Calculated properties

Q: What does DFT (PBE) give for Mo1 N2 W1 (space group P6₃/mmc, No. 194) (uniaxially strained by +1% along [1-100])?
A: The electronic DOS in a window of about ±0.2 eV centered on the Fermi energy is 0.358 states/eV per atom.

Task: estimate the HSE06 hybrid DFT result for a sheet of SnSb2Te4.
Answer: CBM depth below vacuum 4.1 eV